First-principles data

According to r²SCAN + Boltzmann transport with a constant mean free path, CsCl-type HfRh (r2SCAN structure) (remark: this method missed its lab check; the lattice has imaginary phonons at 295 K in one or more functionals) has an apparent carrier density from the size of the mean Hall coefficient at 295 K of 7.63 ×10²² cm⁻³ and a Hall mobility at 295 K per nm of mean free path of 1.32 cm²/(V s). According to LAK + Boltzmann transport with a constant mean free path, PdAl2 [Fm-3m] (r2SCAN structure) (remark: the same calculation in r2SCAN missed its lab check) has an apparent carrier density from the size of the mean Hall coefficient at 295 K of 11.5 ×10²² cm⁻³ and a Hall mobility at 295 K per nm of mean free path of 0.690 cm²/(V s). According to r²SCAN + Boltzmann transport with a constant mean free path, K4P3 [Cmcm] (r2SCAN structure, axes a < b < c) (remark: this method missed its lab check; without dispersion, so weakly bound layers or chains may lie too far apart; so anisotropic that a polycrystal's value can lie far from the mean; numerically unsure, as it hardly conducts in one direction) has an apparent carrier density from the size of the mean Hall coefficient at 295 K of 0.160 ×10²² cm⁻³. At the HSE06 + Boltzmann transport with a constant mean free path level, Na3Pt4Ge4 [I-43m] (r2SCAN structure) (remark: the same calculation in r2SCAN missed its lab check) shows an apparent carrier density from the size of the mean Hall coefficient at 295 K of 1.97 ×10²² cm⁻³ and a Hall mobility at 295 K per nm of mean free path of 1.26 cm²/(V s). At the r²SCAN + Boltzmann transport with a constant mean free path level, silver bismuthate [R-3] (r2SCAN structure) (remark: this method missed its lab check; its Fermi surface is small, so slight doping could change this greatly) shows an apparent carrier density from the size of the mean Hall coefficient at 295 K of 0.140 ×10²² cm⁻³ and a Hall mobility at 295 K per nm of mean free path of 2.36 cm²/(V s). At the r²SCAN + Boltzmann transport with a constant mean free path level, YPd2Si [Pnma] (r2SCAN structure, axes c < b < a) (remark: this method missed its lab check; the bands' parts of the mean Hall coefficient nearly cancel, so unequal scattering could change even its sign; so anisotropic that a polycrystal's value can lie far from the mean) shows an apparent carrier density from the size of the mean Hall coefficient at 295 K of 2.28 ×10²² cm⁻³ and a Hall mobility at 295 K per nm of mean free path of 0.935 cm²/(V s). At the HSE06 + Boltzmann transport with a constant mean free path level, B2 YCu (r2SCAN structure) (remark: the same calculation in r2SCAN missed its lab check) shows an apparent carrier density from the size of the mean Hall coefficient at 295 K of 5.25 ×10²² cm⁻³ and a Hall mobility at 295 K per nm of mean free path of 1.04 cm²/(V s). According to HSE06 + Boltzmann transport with a constant mean free path, Ba5Al5Sn [P-6m2] (r2SCAN structure) (remark: the same calculation in r2SCAN missed its lab check) has an apparent carrier density from the size of the mean Hall coefficient at 295 K of 1.05 ×10²² cm⁻³ and a Hall mobility at 295 K per nm of mean free path of 1.19 cm²/(V s). At the r²SCAN + Boltzmann transport with a constant mean free path level, bcc niobium (r2SCAN structure) (remark: this method missed its lab check) shows an apparent carrier density from the size of the mean Hall coefficient at 295 K of 6.58 ×10²² cm⁻³ and a Hall mobility at 295 K per nm of mean free path of 2.39 cm²/(V s). At the r²SCAN + SOC + Boltzmann transport with a constant mean free path level, CaPtCd [Pnma] (r2SCAN structure, axes b < a < c) (remark: the same calculation in r2SCAN missed its lab check) shows an apparent carrier density from the size of the mean Hall coefficient at 295 K of 5.58 ×10²² cm⁻³ and a Hall mobility at 295 K per nm of mean free path of 0.586 cm²/(V s). According to r²SCAN + SOC + Boltzmann transport with a constant mean free path, Y5Ge4 [Cmce] (r2SCAN structure, axes b < c < a) (remark: the same calculation in r2SCAN missed its lab check; so anisotropic that a polycrystal's value can lie far from the mean) has an apparent carrier density from the size of the mean Hall coefficient at 295 K of 0.925 ×10²² cm⁻³ and a Hall mobility at 295 K per nm of mean free path of 1.88 cm²/(V s). At the r²SCAN + SOC + Boltzmann transport with a constant mean free path level, Hf2Ga [I4/mcm] (r2SCAN structure) (remark: the same calculation in r2SCAN missed its lab check) shows an apparent carrier density from the size of the mean Hall coefficient at 295 K of 3.02 ×10²² cm⁻³ and a Hall mobility at 295 K per nm of mean free path of 1.72 cm²/(V s). According to HSE06 + Boltzmann transport with a constant mean free path, HfCuSiAs [P4/nmm] (r2SCAN structure) (remark: the same calculation in r2SCAN missed its lab check; so anisotropic that a polycrystal's value can lie far from the mean) has an apparent carrier density from the size of the mean Hall coefficient at 295 K of 0.905 ×10²² cm⁻³ and a Hall mobility at 295 K per nm of mean free path of 2.24 cm²/(V s). At the PBEsol + Boltzmann transport with a constant mean free path level, SrAl2Si2 [P-3m1] (r2SCAN structure) (remark: the same calculation in r2SCAN missed its lab check; the mean Hall coefficient's sign depends on the scattering that is assumed; so anisotropic that a polycrystal's value can lie far from the mean) shows an apparent carrier density from the size of the mean Hall coefficient at 295 K of 1.04 ×10²² cm⁻³ and a Hall mobility at 295 K per nm of mean free path of 0.950 cm²/(V s). At the PBEsol + Boltzmann transport with a constant mean free path level, ditantalum nitride [P-31m] (r2SCAN structure) (remark: the same calculation in r2SCAN missed its lab check; so anisotropic that a polycrystal's value can lie far from the mean) shows an apparent carrier density from the size of the mean Hall coefficient at 295 K of 17.2 ×10²² cm⁻³ and a Hall mobility at 295 K per nm of mean free path of 0.225 cm²/(V s). According to LAK + Boltzmann transport with a constant mean free path, HfCo6Ge6 [P6/mmm] (r2SCAN structure) (remark: the same calculation in r2SCAN missed its lab check; so anisotropic that a polycrystal's value can lie far from the mean) has an apparent carrier density from the size of the mean Hall coefficient at 295 K of 3.51 ×10²² cm⁻³ and a Hall mobility at 295 K per nm of mean free path of 1.12 cm²/(V s).